Computed values

compound	symmetry	theory	remark	result	lab value
NaSn2(PO4)3	R-3c	r2SCAN	-	Vzz(Na) -0.93 ×10²¹ V/m²; ηQ(Na) 0.00; magnitude of the Na quadrupole coupling constant 2.34 MHz; highest-frequency Na NQR line 1.17 MHz; Vzz(Sn) -0.30 ×10²¹ V/m²; ηQ(Sn) 0.00	-
IrCa2Li2O6	C2/m, no. 12	r2SCAN	-	volume per atom 12.8 Å3/atom	-
RuZr5Sb2	I4/mcm, no. 140	r2SCAN	-	volume per atom 21.7 Å3/atom	-
La2MnN3	Immm	r2SCAN	-	bulk modulus B0 148 GPa	-
Eu7H12Br2	P-6	r2SCAN	-	separation of the two highest valence bands in the VBM spin channel 0.00 eV	-
Sc2Ir3Sn2	R3m	r2SCAN	-	volume per atom 18.4 Å3/atom	-
Sr6YScB6O18	R-3, no. 148	HSE06	-	theoretical bandgap 6.55 eV	-
GaYBa2Te5	Cmc21, no. 36	r²SCAN+rVV10	-	Te 5s electron count per atom (filled states) 1.8; centroid of the occupied Te 5s PDOS (E_VBM = 0) -10.27 eV; Te 5p electron count per atom (filled states) 4.8; centroid of the occupied Te 5p PDOS (E_VBM = 0) -1.75 eV	-
InGaSn5	P4/mmm	r2SCAN	-	width of the photon-energy range with hyperbolic dispersion 0.00 eV; avg. Im ε_inter for λ from 800 to 2500 nm 92	-
Al2BaS4	Cccm, no. 66	r²SCAN+rVV10 shifted to the HSE06 gap	-	refractive index n (λ → ∞) 2.05; high-frequency dielectric constant 4.21; refractive index at 589 nm 2.11; long-wavelength birefringence 0.038; birefringence at 589 nm 0.041; Abbe's number 28	-
CaLa2GaN	P4/mmm	r²SCAN+rVV10	-	magnitude of the La quadrupole coupling constant 131 MHz; highest-frequency La NQR line 27.9 MHz; Vzz(Ga) 0.60 ×10²¹ V/m²; ηQ(Ga) 0.00; magnitude of the Ga quadrupole coupling constant 2.47 MHz; highest-frequency Ga NQR line 1.24 MHz	-
NbO2	P-1, no. 2	r2SCAN	metallic, and in good metals electrons carry most of the heat	K/μ 1.92; compressional wave velocity 6.58 km s⁻¹; S-wave velocity VS 3.65 km s⁻¹; Debye velocity 4.06 km s⁻¹; Debye temperature TD 518 K; minimum lattice thermal conductivity κ_min 1.4 W/(m·K)	NbO2 (tetragonal, I41/a): longitudinal speed of sound 7.832 km/s (296 K, Hill average from single-crystal constants, ultrasonic pulse), transverse speed of sound 4.041 km/s (296 K, Hill average from single-crystal constants, ultrasonic pulse), Debye temperature 594.8 K (296 K, from elastic constants, Hill average of measured single-crystal constants)